1. PbHg5Se2Te4 (Cm), at 2 GPa: HISS calculated smallest direct gap 0.931 eV
2. Ti3CuAl2 (P4/mmm): optPBE-vdW bulk modulus 116 GPa
3. Cs2PbCl2At2 (I4/mmm), at 1.5 GPa: DFT (r2SCAN) lowest optical phonon at the zone centre (negative if imaginary) 23.02 cm⁻¹, mean electronic relative permittivity 3.940, long-wavelength refractive index (mean over directions) 1.985
4. WOBr2I2 (C2/m): rMS-RPBEl density of states within about 0.2 eV of the Fermi level 0.105 states/eV per atom
5. intermetallic Mg2ScSn (P4/mmm), +2.4% biaxial strain parallel to (001), zero out-of-plane strain: hybrid DFT (HSE06) lowest optical phonon at the zone centre (negative if imaginary) 134.8 cm⁻¹
6. intermetallic Sc3RhAl3Sn2 (P-62m): PET-OMat-S (machine-learned potential) elastic constant C44 67.41 GPa, Poisson's ratio (Hill average) 0.255, longitudinal speed of sound in a polycrystal 5.395 km/s, transverse speed of sound in a polycrystal 3.095 km/s, elastic Debye temperature 378.3 K
7. Ca3STe2 (P-3m1): ωB97X calculated band gap 6.53 eV
8. Ba3AsBr3 (Pm-3m): DFT-PBEsol hole mass (harmonic mean over directions) 0.307 m_e, shear modulus (Hill average) 15.69 GPa, Young's modulus (Hill average) 39.82 GPa, elastic constant C11 70.96 GPa, elastic constant C12 7.64 GPa
9. intermetallic SrRhSn (P4/nmm), uniaxial ε_[110] = +3%, ε_⊥ = 0: DFT-PBEsol (remark: without LO-TO splitting) highest zone-center phonon 188 cm-1
10. SiO2 (C2), -2.4% biaxial strain parallel to (010), zero out-of-plane strain: DFT (r2SCAN) energy relative to the unstrained cell 4.383 meV/atom, mean in-plane stress, positive in tension -1.953 GPa
11. ordered Ge0.75Si0.25 (R3m): PET-OMAD-S (machine-learned potential) bulk modulus 70 GPa
12. strontium magnesium oxide (Sr2Mg3O5) (Immm), uniaxial strain ∥ [001]: +1.6%: SevenNet-l3i5+D3(BJ) (machine-learned potential) volume 13.1 Å³/atom
13. intermetallic BaNi (P63/mmc): DFT-PBEsol (remark: without LO-TO splitting) highest zone-center phonon 271 cm-1
14. intermetallic CaGa3Al4 (P4/mmm): hybrid DFT (HSE06) (remark: without LO-TO splitting) highest zone-center phonon 323 cm-1
15. alpha-Al4SiC4, uniaxial strain ∥ [1-100]: +2%: PET-OMat-S+D3(BJ) (machine-learned potential) lowest optical phonon at the zone centre (negative if imaginary) 80.45 cm⁻¹
16. Al7P6As (R3m): DFT-PBEsol bulk modulus 85 GPa